InGaZnO₄ (amorphous, low density, 5.24 g/cm³), Ga atom (bonded to 4 O; 3.79 Å from the defect) at an O vacancy holding two H (charge +2; as one H on metal and a hydroxyl; the missing O was bonded to 2 Ga and 1 Zn; nearest metals Ga at 1.9 Å, Ga at 1.9 Å, Zn at 2.6 Å, In at 3.6 Å and Ga at 3.8 Å)
functional: r2SCAN
remark: such values missed their lab check; a learned potential made the glass
quadrupole coupling C_Q of ⁷¹Ga: -17.0 MHz
field-gradient asymmetry η: 0.86